Formula  Case  Method  Remark  Bader charge of the Hf atom [e]  Total Bader charge of the ligands [e]  Outward displacement of the Hf atom [Å]  Length of the Hf atom's shortest bond to the surface [Å]  Number of the Hf atom's remaining bonds to the surface
(-111) HfF<sub>4</sub> surface  top Hf atom (originally bonded to 6 F) carrying 4 Cl (the surface has 4 F fewer), 1.78 nm² surface cell  r2SCAN+rVV10  a state may be metastable  2.56  -2.45  0.38  2.12  2